[DFT (r2SCAN)] Fe4YbGe2 (space group P4_2/mnm, no. 136): chroma C* = 6